First-principles data

DFT-PBE predicts that O6 Pb2 Sn1 Zr1 [P4mm] has a unit cell dimension a of 4.172 angstrom, a c of 8.392 angstrom, a mass density of 8.187 g cm⁻³, a mean nearest-neighbor separation of 2.164 angstrom and an average distance from Sn to its 6 nearest neighbors of 2.093 angstrom.

DFT-r2SCAN gives SnGeSi [P3m1] a unit cell dimension a of 4.171 angstrom, a c of 10.24 angstrom, a mass density of 4.721 g cm⁻³, a mean nearest-neighbor separation of 2.496 angstrom and a minimum interatomic distance excluding H atoms of 2.389 angstrom.

DFT-PBEsol predicts that hcp strontium has a unit cell dimension a of 4.175 angstrom, a c of 6.924 angstrom, a mass density of 2.784 g cm⁻³, a mean nearest-neighbor separation of 4.175 angstrom and a shortest interatomic distance of 4.175 angstrom. As measured, Sr (P63/mmc) has a = 4.28, c = 7.05 Å (β, hcp, high-temperature phase, stable above 486 K) and a density of 2.543 g/cm³ (hcp, 688 K).

DFT-PBE predicts that Al substituting for Ni (site 6 of 6) in Pt2Ni6GeSi7 [Pm] (8.33% Al) has a unit cell dimension a of 5.259 angstrom, a unit-cell edge length b of 3.517 angstrom, a c of 11.71 angstrom, a mean distance between the dopant and its 10 nearest neighbours of 2.618 angstrom and an atomic volume change ΔΩ/Ω0 of 2.330 %.

DFT-PBE predicts that substitutional Si on the As site (site 2 of 5) in Al2 As5 Ga4 Sb1 [P3m1] (on 1 of 15 sublattice sites) has a unit cell dimension a of 4.093 angstrom, a c of 20.44 angstrom, a mean distance between the dopant and its 4 nearest neighbours of 2.432 angstrom and an atomic volume change ΔΩ/Ω0 of -0.431 %.

DFT-PBEsol predicts that substitutional Cd on the Ag site in Ag2 Ga1 Li1 [Fm-3m] (on 1 of 16 sublattice sites) has a unit cell dimension a of 6.266 angstrom, a mean distance between the dopant and its 8 nearest neighbours of 2.761 angstrom and an atomic volume change ΔΩ/Ω0 of 0.895 %.

DFT-PBE predicts that Cd1 O6 Zn5 [P3m1] has a unit cell dimension a of 3.331 angstrom and a c of 16.36 angstrom.

DFT-PBEsol predicts that substitutional Pb on the Na site in Li1 Na1 Nb1 O6 Ta1 [R3] (on 1 of 4 sublattice sites) has a unit cell dimension a of 5.417 angstrom, a c of 13.76 angstrom, a mean distance between the dopant and its 6 nearest neighbours of 2.557 angstrom and an atomic volume change ΔΩ/Ω0 of 2.812 %.

DFT-r2SCAN predicts that substitutional N on the O site (next to 2 Ca and 2 Zn) in Ca1 O4 Zn3 [Amm2] (doped with 25% nitrogen) has a unit cell dimension a of 3.329 angstrom, a unit-cell edge length b of 7.938 angstrom, a c of 8.534 angstrom, a mean distance between the dopant and its 4 nearest neighbours of 2.082 angstrom and an atomic volume change ΔΩ/Ω0 of 2.843 %.

DFT-PBEsol predicts that substitutional Pt on the Cu site in Co2 Cu1 Ni1 [Pmm2] (doped with 25% platinum) has a unit cell dimension a of 2.482 angstrom, a unit-cell edge length b of 4.083 angstrom, a c of 4.306 angstrom, a mean distance between the dopant and its 12 nearest neighbours of 2.521 angstrom and an atomic volume change ΔΩ/Ω0 of 2.664 %.

DFT-PBEsol predicts that Bi1 Na1 Te2 [R3m] has a unit cell dimension a of 5.242 angstrom, a c of 20.03 angstrom, a mass density of 5.092 g cm⁻³, a mean nearest-neighbor separation of 2.930 angstrom and a shortest interatomic distance of 2.808 angstrom.

DFT-PBEsol gives substitutional Si on the Al site (7-fold site) in Al2 As1 Eu1 Ga1 [P3m1] (on 1 of 12 sublattice sites) a unit cell dimension a of 4.229 angstrom, a c of 6.928 angstrom, a mean distance between the dopant and its 7 nearest neighbours of 2.792 angstrom and an atomic volume change ΔΩ/Ω0 of -0.565 %.